Calculated properties

| formula | symmetry | case | theory | remark | result |
|---|---|---|---|---|---|
| the gas-phase reaction Si3H8 + HF → SiH2(SiH3)F + SiH4 | - | - | PBE0-D3(BJ) | not checked against measurements; the barrier from the reactants' complex may be much higher | H$_{TS}$ − ΣH(separated reactants) at 298 K, one step 140.0 kJ/mol; entropy of activation at 298 K and 1 bar (elementary step, from separated reactants) -136 J/(mol K) |
| the reaction Zn(C2H5)F* → ZnF* + C2H5* on Ir(111) | - | - | harmonic transition-state theory on rev-vdW-DF2 | this method missed its lab check on barriers | lg(k$_{fwd}$/s⁻¹) at 200 °C 8.7; lg(k$_{fwd}$/s⁻¹) at 300 °C 9.3; lg(k$_{fwd}$/s⁻¹) at 400 °C 9.6; log₁₀(k_−1/s⁻¹), reverse step, per site with θ = 1 for each reacting adsorbate, T = 300 °C 2.6; log10 of the reactive sticking probability at 300 °C 0.0 |
| (110) rs-SrO/rs-BaO SL | - | 1 and 1 cation planes in turn, stress-free, space group P4mm | HSE06 on r2SCAN+rVV10 geometries | not checked against measurements | calculated band gap 3.59 eV |
| Hf | P63/mmc | Sn on Hf's site at the I2 stacking fault on (0001) | DFT (r2SCAN) | - | nearest-neighbor distance of Sn on the site nearest the fault plane 3.146 Å; d$_{NN}$(Sn) far from the fault 3.127 Å; relaxation volume at a bulk-like site far from the fault plane -2.3 Å³ |
| gas-phase reaction Nb(NEtMe)5 → Nb(NEtMe)4 + NEtMe | - | - | a collision-limit estimate on ωB97M-V//PBE0-D3(BJ) | not checked against measurements | upper-limit estimate of log10(k$_{∞}$ / s⁻¹) at T = 200 °C 0.0; upper-limit estimate of log10(k$_{∞}$ / s⁻¹) at T = 300 °C 3.8; upper-limit estimate of log10(k$_{∞}$ / s⁻¹) at T = 400 °C 6.4 |
| CH$_{3}$NCH$_{2}$* on Si/Ti-terminated Ti$_{5}$Si$_{3}$(0001) | - | - | detailed balance with unit sticking on RPBE//rev-vdW-DF2 | the same calculation in rev-vdW-DF2 missed its lab check on binding energies; its magnetic state may differ from rev-vdW-DF2's; the program warned about an electronic state | lg(k$_{des}$/s⁻¹) at T = 200 °C 1.5; lg(k$_{des}$/s⁻¹) at T = 300 °C 4.4; lg(k$_{des}$/s⁻¹) at T = 400 °C 6.4 |
| the gas-phase reaction Sc(acnac)3 → Sc(acnac)2 + acnac | - | acnac: 4-methylamino-3-penten-2-onato | a collision-limit estimate on r2SCAN-D4//PBE0-D3(BJ) | not checked against measurements; the functionals disagree widely | upper-limit estimate of log10(k$_{∞}$ / s⁻¹) at T = 200 °C -22.5; upper-limit estimate of log10(k$_{∞}$ / s⁻¹) at T = 300 °C -14.8; upper-limit estimate of log10(k$_{∞}$ / s⁻¹) at T = 400 °C -9.4 |
| MoF$_{3}$(ads) → MoF$_{2}$(ads) + F(ads) on Si-terminated tetragonal MoSi$_{2}$(112) | - | - | harmonic transition-state theory on r2SCAN+rVV10//rev-vdW-DF2 | the same calculation in rev-vdW-DF2 missed its lab check on barriers; further bonds break past the saddle | lg(k$_{fwd}$/s⁻¹) at 200 °C 12.0; lg(k$_{fwd}$/s⁻¹) at 300 °C 12.1; lg(k$_{fwd}$/s⁻¹) at 400 °C 12.3 |
| gas-phase dissociation C2F5CH=CH2⁻ (much stretched) → CF3CF2CHCH + H⁻ | - | parent molecule: 3,3,4,4,4-pentafluoro-1-butene | ωB97M-V//ωB97X-D3(BJ) | not checked against measurements; the ion is at best metastable; a dipole-bound anion wouldn't show in this basis | 0 K dissociation energy 3.86 eV |
| gas-phase electron-impact dissociative ionization e + SnH$_{2}$(AsH$_{3}$) → SnH(AsH$_{3}$)⁺ + H + 2e | - | - | CCSD(T)//ωB97X-D3(BJ) | not checked against measurements | thermochemical threshold at 0 K 9.11 eV |
| substitutional Ge at a site 5.4 Å below the Cu(100) surface | - | - | BEEF-vdW on rescaled rev-vdW-DF2 geometries | the same calculation in rev-vdW-DF2 missed its lab check on pure metals | formation energy of substitutional Ge on the Cu site (referenced to the elemental solids) 0.01 eV |
| Pca21-phase HfO$_{2}$ doped with 12.5% Al and 6.25% Ge (cation-site basis) and containing 3.12% compensating O vacancies (O-site basis) | - | stress-free, one quasi-random Hf26Al4Ge2O62 cell, lowest unconstrained path found for polarization reversal in 32 formula units | r2SCAN+rVV10 | not checked against measurements; the polar phase is strongly distorted | transition-state energy for polarization switching, relative to the initial polar state 26.6 meV per formula unit |
| gamma-TiCu | P4/nmm | - | DFT (r2SCAN) | not checked against measurements | areal ballistic conductance for transport normal to the (001) plane 0.507 ×10¹⁵ S/m²; areal ballistic conductance for transport normal to the (100) plane 0.730 ×10¹⁵ S/m²; areal ballistic conductance for transport normal to the (110) plane 0.700 ×10¹⁵ S/m²; areal ballistic conductance for transport normal to the (101) plane 0.704 ×10¹⁵ S/m²; areal ballistic conductance for transport normal to the (111) plane 0.688 ×10¹⁵ S/m²; average Sharvin conductance per unit area over all plane orientations 0.667 ×10¹⁵ S/m² |
| gaseous RuH(CO)⁻ | - | anion of: carbonylhydridoruthenium | ωB97M-V//ωB97X-D3(BJ) | a ground state's spin is unsure | spin degeneracy of the electronic ground state 3 |
| (001) face of bare monoclinic HfO$_{2}$ | - | ordered monolayer of the thiol C6H6S (R-SH → RS* + H*, R = phenyl, H* on a surface anion), 3.79 molecules per nm², 2 per cell | rev-vdW-DF2 | this kind of calculation missed its lab check; such tilts were far too large | average cant angle of the tails, measured from the surface normal 48 degrees |
| aqueous-phase H$_{2}$O$_{2}$ oxidation of the Ge-Ge bond in a GeH(SiH$_{3}$)$_{2}$-GeH$_{3}$ cluster representing SiGe | - | 3 further explicit waters, etchant at 1 mol/L, one-step oxidation | PBE0-D3(BJ)/SMD//B3LYP-D4 | this method missed its lab check; the change with temperature is unreliable; B3LYP-D4 and ωB97M-V disagree, so the saddle may be misplaced; ωB97M-V's barriers for Ge and SiGe are far above those from measured etch rates | log10(k$_{Eyring}$/s⁻¹) per bond at 80 °C with 1 mol/L etchant -12.2 |
| low-density a-InGaZnO$_{4}$ (ρ = 5.53 g/cm³) | - | O atom (bonded to 1 Ga and 2 Zn; 3.61 Å from the defect) at an O vacancy (charge +2; the missing O was bonded to 2 In and 1 Ga; nearest metals In at 2.1 Å, In at 2.5 Å, Ga at 2.6 Å, Ga at 3.2 Å and Zn at 3.6 Å) | HSE06 on r2SCAN geometries | such values missed their lab check; a learned potential made the glass; includes a lasting rearrangement of the glass | ¹⁷O QCC (C_Q) 5.78 MHz |
| the gas-phase reaction Pt(CH2CHCH2)2 → Pt(CH2CHCH2) + CH2CHCH2 | - | - | a collision-limit estimate on CCSD(T)//PBE0-D3(BJ) with Lindemann falloff | not checked against measurements; the program warned about an electronic state | upper bound on the rate constant as log10(k/s⁻¹), 300 °C, 100 Pa N$_{2}$ -15.2 |
| amorphous SiO$_{2}$ with 4.1 OH/nm² | - | band of the bend of OH bonded to Si (mixed with the Si-O stretch of OH bonded to Si; motion of the slab's own bonds; one mode per cell) at the reacting site after the step O-H* + (O)2HfCl2* → (O)3HfCl* + HCl (earlier: HfCl4 binds at O-H and loses Cl as HCl, then the grafted group loses Cl as HCl to another O-H), 1.5 nm² cell | rev-vdW-DF2 | not checked against measurements; one small patch, and a learned potential made the glass; the product may have lower forms; less sure, as it couples to atoms that were held | infrared intensity per cell for polarization perpendicular to the surface 40 km/mol |
| ZrNiAl-type YPdAl | - | r2SCAN structure | DFT (r2SCAN) | - | ρλ along the a axis at constant λ 19.0 ×10⁻¹⁶ Ω m²; (ρ₀λ)_c, constant mean free path 8.10 ×10⁻¹⁶ Ω m²; resistivity-mean free path product ρλ in the constant-λ approximation (from the orientationally averaged conductivity) 13.1 ×10⁻¹⁶ Ω m² |
| Cl atom elimination from HfCl$_{3}$ upon gas-phase electron capture to leave the HfCl$_{2}$⁻ anion | - | - | r2SCAN-D4//ωB97X-D3(BJ) | not checked against measurements | thermochemical threshold at 0 K 4.18 eV |
| H-covered GaN(000-1) | - | reaction GaH(g) + H* → GaH2* (insertion in a surface bond) at a surface N atom, H on three top atoms in four, 1.05 nm² cell | rev-vdW-DF2//r2SCAN+rVV10 | not checked against measurements | ΔE$_{ads}$ before reaction (negative if bound) -1.33 eV; reaction energy from separated reactants to product -1.36 eV |
| shorted metal-ferroelectric-metal structure of Pca2_1 Hf$_{0.5}$Zr$_{0.5}$O$_{2}$(001) with W(110) as top and bottom electrodes | - | 8 cation planes thick, ordered alloy, bcc W strained to fit the film, abrupt single-domain model, polarization counted from cubic fluorite, with La in place of all the outermost cations and 1/2 O removed for each outermost cation at its top interface, polarized away from the top interface, at the interface that the polarization points toward | r2SCAN+rVV10 | not checked against measurements | N$_{contacts}$/A for Hf(film)–W(electrode) 15.1 per nm²; shortest contact distance between film Hf and electrode W atoms 2.86 Å; mean interfacial bond length between film Hf and electrode W 3.32 Å |
| amorphous Si3N4 with 4.3 NH2 and 4.3 NH per nm² | - | H2 adsorbed on a full inhibitor layer of 1,2,4-triazole (bound by triazole + NH2* → C2H2N3* + NH3; 3.4 per nm²), 1.16 nm² cell, gas at 10 Pa | transition-state theory on rev-vdW-DF2//r2SCAN+rVV10 | r2SCAN+rVV10 missed its lab check on layers' densities and losses; one patch of a glass that a learned potential made; the slab has a lower form | log₁₀ of the equilibrium fractional surface coverage of the undissociated molecule at 250 °C, reactions excluded -8.3 |